First-principles data

Calculations on an O atom (bonded to 3 In at 2.06 to 2.13 Å) in InGaZnO4 (amorphous, quench rate = 3 K/ps) (quenched sample no. 4, free of defects) with r2SCAN with semicore states (remark: such values missed their lab check; a learned potential made the glass) yield a ¹⁷O quadrupolar coupling constant C_Q of 3.91 MHz.